Simulation summary

## LiHo3Ge2O8F2 (space group C2/c), at 300 K
r2SCAN results
50% thermal conductivity accumulation frequency at 100 nm grain size: 53 cm^-1
90% thermal conductivity accumulation frequency at 100 nm grain size: 195 cm^-1

## LaMnO$_{4}$ (space group P2$_{1}$/c)
r2SCAN+U results
mean on-site interatomic force constant (IFC) for La: 154 N/m
mean on-site interatomic force constant (IFC) for Mn: 678 N/m
mean on-site interatomic force constant (IFC) for O: 219 N/m